Relaxed structures from a DFT study of adsorbed atomic F on the (100) surface of TiN (Fm-3m); unreconstructed, with the step along [010], on the vicinal (501) surface with terraces 10.5 Å wide, one F per 8.4 Å of step

They can include metastable forms, forms that only their symmetry keeps from distorting, and reference structures, such as a clean host or a free molecule. Many lattices were held, and may come from another functional.

A slab (1 F, 50 N and 50 Ti atoms), relaxed in PBEsol with the first 48 atoms held:
101
Lattice="8.4218 0 0 0 10.7357 0 0 0 23.9" pbc="T T F"
Ti 0 7.432 5.495
N 2.105 7.432 5.495
Ti 4.211 7.432 5.495
N 6.316 7.432 5.495
N 0 9.497 5.908
Ti 2.105 9.497 5.908
N 4.211 9.497 5.908
Ti 6.316 9.497 5.908
Ti 0 0.826 6.321
N 2.105 0.826 6.321
Ti 4.211 0.826 6.321
N 6.316 0.826 6.321
N 0 2.89 6.734
Ti 2.105 2.89 6.734
N 4.211 2.89 6.734
Ti 6.316 2.89 6.734
Ti 0 4.955 7.147
N 2.105 4.955 7.147
Ti 4.211 4.955 7.147
N 6.316 4.955 7.147
N 0 7.02 7.56
Ti 2.105 7.02 7.56
N 4.211 7.02 7.56
Ti 6.316 7.02 7.56
Ti 0 9.084 7.973
N 2.105 9.084 7.973
Ti 4.211 9.084 7.973
N 6.316 9.084 7.973
N 0 0.413 8.385
Ti 2.105 0.413 8.385
N 4.211 0.413 8.385
Ti 6.316 0.413 8.385
Ti 0 2.477 8.798
N 2.105 2.477 8.798
Ti 4.211 2.477 8.798
N 6.316 2.477 8.798
N 0 4.542 9.211
Ti 2.105 4.542 9.211
N 4.211 4.542 9.211
Ti 6.316 4.542 9.211
Ti 0 6.607 9.624
N 2.105 6.607 9.624
Ti 4.211 6.607 9.624
N 6.316 6.607 9.624
N 0 8.671 10.037
Ti 2.105 8.671 10.037
N 4.211 8.671 10.037
Ti 6.316 8.671 10.037
N 2.105 0.009 10.433
N 6.317 0.009 10.433
Ti 0 0.009 10.472
Ti 4.211 0.005 10.465
N 4.211 2.072 10.847
N 0 2.077 10.856
Ti 2.102 2.078 10.878
Ti 6.32 2.078 10.878
N 2.105 4.128 11.33
Ti 4.211 4.116 11.345
N 6.317 4.128 11.33
Ti 0 4.119 11.352
N 0 6.191 11.699
Ti 2.108 6.19 11.668
N 4.211 6.19 11.689
Ti 6.314 6.19 11.668
N 2.104 8.249 12.081
N 6.318 8.249 12.081
Ti 0 8.258 12.076
Ti 4.211 8.258 12.078
N 0 10.325 12.498
Ti 2.107 10.292 12.466
N 4.211 10.315 12.487
Ti 6.315 10.292 12.466
N 2.103 1.65 12.92
Ti 4.211 1.638 12.884
N 6.319 1.65 12.92
Ti 0 1.67 12.917
N 4.211 3.72 13.416
N 0 3.74 13.478
Ti 2.083 3.836 13.499
Ti 6.339 3.836 13.499
Ti 0 5.888 13.667
Ti 4.211 5.889 13.653
N 2.107 5.829 13.802
N 6.315 5.829 13.802
Ti 2.102 7.875 14.033
Ti 6.32 7.875 14.033
N 0 7.849 14.217
N 4.211 7.835 14.219
Ti 0 9.899 14.431
Ti 4.211 9.886 14.421
N 2.106 9.86 14.603
N 6.315 9.86 14.603
Ti 2.086 1.168 14.83
Ti 6.336 1.168 14.83
N 4.211 1.134 15.001
N 0 1.164 15.05
Ti 4.211 3.019 15.271
N 2.171 3.093 15.389
N 6.251 3.093 15.389
Ti 0 3.082 15.455
F 0 3.759 17.149

A slab (1 F, 50 N and 50 Ti atoms), relaxed in PBEsol with the first 48 atoms held:
101
Lattice="8.4218 0 0 0 10.7357 0 0 0 23.9" pbc="T T F"
Ti 0 7.432 5.495
N 2.105 7.432 5.495
Ti 4.211 7.432 5.495
N 6.316 7.432 5.495
N 0 9.497 5.908
Ti 2.105 9.497 5.908
N 4.211 9.497 5.908
Ti 6.316 9.497 5.908
Ti 0 0.826 6.321
N 2.105 0.826 6.321
Ti 4.211 0.826 6.321
N 6.316 0.826 6.321
N 0 2.89 6.734
Ti 2.105 2.89 6.734
N 4.211 2.89 6.734
Ti 6.316 2.89 6.734
Ti 0 4.955 7.147
N 2.105 4.955 7.147
Ti 4.211 4.955 7.147
N 6.316 4.955 7.147
N 0 7.02 7.56
Ti 2.105 7.02 7.56
N 4.211 7.02 7.56
Ti 6.316 7.02 7.56
Ti 0 9.084 7.973
N 2.105 9.084 7.973
Ti 4.211 9.084 7.973
N 6.316 9.084 7.973
N 0 0.413 8.385
Ti 2.105 0.413 8.385
N 4.211 0.413 8.385
Ti 6.316 0.413 8.385
Ti 0 2.477 8.798
N 2.105 2.477 8.798
Ti 4.211 2.477 8.798
N 6.316 2.477 8.798
N 0 4.542 9.211
Ti 2.105 4.542 9.211
N 4.211 4.542 9.211
Ti 6.316 4.542 9.211
Ti 0 6.607 9.624
N 2.105 6.607 9.624
Ti 4.211 6.607 9.624
N 6.316 6.607 9.624
N 0 8.671 10.037
Ti 2.105 8.671 10.037
N 4.211 8.671 10.037
Ti 6.316 8.671 10.037
N 2.105 0.007 10.433
N 6.318 0.007 10.432
Ti 0.001 0.008 10.469
Ti 4.211 0.004 10.464
N 4.212 2.072 10.848
N 0.001 2.077 10.85
Ti 2.098 2.074 10.873
Ti 6.325 2.073 10.873
N 2.106 4.13 11.316
Ti 4.211 4.118 11.345
N 6.317 4.13 11.316
Ti 0 4.123 11.359
N 0.001 6.189 11.719
Ti 2.083 6.192 11.672
N 4.212 6.191 11.689
Ti 6.34 6.192 11.672
Ti 0.001 8.236 12.082
N 2.104 8.249 12.085
N 6.32 8.249 12.085
Ti 4.212 8.256 12.079
N 0.001 10.312 12.492
Ti 2.113 10.294 12.469
N 4.212 10.314 12.489
Ti 6.311 10.294 12.469
Ti 0.001 1.648 12.907
N 2.103 1.649 12.916
Ti 4.212 1.637 12.886
N 6.321 1.649 12.916
N 0.001 3.727 13.4
N 4.212 3.725 13.416
Ti 2.133 3.826 13.455
Ti 6.291 3.826 13.455
Ti 4.212 5.893 13.649
N 2.118 5.825 13.785
N 6.306 5.824 13.784
Ti 0.001 5.857 13.812
Ti 2.104 7.874 14.036
Ti 6.32 7.874 14.036
N 0.001 7.85 14.213
N 4.212 7.839 14.22
Ti 0.002 9.908 14.431
Ti 4.212 9.892 14.425
N 2.109 9.866 14.606
N 6.316 9.866 14.606
Ti 2.061 1.182 14.832
Ti 6.364 1.182 14.831
N 4.213 1.146 15.007
N 0.002 1.176 15.04
Ti 4.213 3.023 15.277
Ti 0 3.183 15.277
N 2.144 3.116 15.411
N 6.281 3.116 15.41
F 8.421 5.161 15.759

A slab (1 F, 50 N and 50 Ti atoms), relaxed in PBEsol with the first 48 atoms held:
101
Lattice="8.4218 0 0 0 10.7357 0 0 0 23.9" pbc="T T F"
Ti 0 7.432 5.495
N 2.105 7.432 5.495
Ti 4.211 7.432 5.495
N 6.316 7.432 5.495
N 0 9.497 5.908
Ti 2.105 9.497 5.908
N 4.211 9.497 5.908
Ti 6.316 9.497 5.908
Ti 0 0.826 6.321
N 2.105 0.826 6.321
Ti 4.211 0.826 6.321
N 6.316 0.826 6.321
N 0 2.89 6.734
Ti 2.105 2.89 6.734
N 4.211 2.89 6.734
Ti 6.316 2.89 6.734
Ti 0 4.955 7.147
N 2.105 4.955 7.147
Ti 4.211 4.955 7.147
N 6.316 4.955 7.147
N 0 7.02 7.56
Ti 2.105 7.02 7.56
N 4.211 7.02 7.56
Ti 6.316 7.02 7.56
Ti 0 9.084 7.973
N 2.105 9.084 7.973
Ti 4.211 9.084 7.973
N 6.316 9.084 7.973
N 0 0.413 8.385
Ti 2.105 0.413 8.385
N 4.211 0.413 8.385
Ti 6.316 0.413 8.385
Ti 0 2.477 8.798
N 2.105 2.477 8.798
Ti 4.211 2.477 8.798
N 6.316 2.477 8.798
N 0 4.542 9.211
Ti 2.105 4.542 9.211
N 4.211 4.542 9.211
Ti 6.316 4.542 9.211
Ti 0 6.607 9.624
N 2.105 6.607 9.624
Ti 4.211 6.607 9.624
N 6.316 6.607 9.624
N 0 8.671 10.037
Ti 2.105 8.671 10.037
N 4.211 8.671 10.037
Ti 6.316 8.671 10.037
N 2.101 0.007 10.432
N 6.317 0.008 10.432
Ti 8.42 0.014 10.448
Ti 4.209 0.003 10.464
N 8.419 2.069 10.849
Ti 2.107 2.074 10.88
N 4.208 2.073 10.851
Ti 6.309 2.074 10.88
N 2.102 4.128 11.327
N 6.314 4.128 11.327
Ti 4.208 4.114 11.364
Ti 8.419 4.104 11.366
Ti 2.1 6.19 11.669
N 4.208 6.192 11.693
Ti 6.315 6.19 11.669
N 8.418 6.197 11.695
N 2.101 8.249 12.083
N 6.313 8.25 12.082
Ti 4.207 8.263 12.076
Ti 8.418 8.292 12.08
Ti 2.069 10.292 12.467
N 4.206 10.318 12.489
Ti 6.343 10.292 12.466
N 8.417 10.311 12.524
N 2.101 1.648 12.922
Ti 4.206 1.64 12.895
N 6.31 1.648 12.922
Ti 8.417 1.622 12.888
N 4.205 3.723 13.43
N 8.416 3.717 13.425
Ti 2.1 3.841 13.489
Ti 6.311 3.841 13.489
Ti 4.206 5.889 13.659
Ti 8.417 5.882 13.656
N 2.1 5.831 13.802
N 6.311 5.831 13.802
Ti 2.102 7.878 14.033
Ti 6.309 7.878 14.033
N 4.205 7.843 14.213
N 8.416 7.832 14.177
Ti 4.204 9.898 14.417
N 2.109 9.867 14.574
N 6.298 9.867 14.571
Ti 8.414 9.835 14.711
Ti 2.101 1.166 14.832
Ti 6.307 1.166 14.832
N 4.204 1.145 15.019
N 8.415 1.17 14.994
Ti 4.205 3.039 15.292
Ti 8.415 3.048 15.287
N 2.098 3.118 15.45
N 6.311 3.118 15.449
F 8.395 9.493 16.517
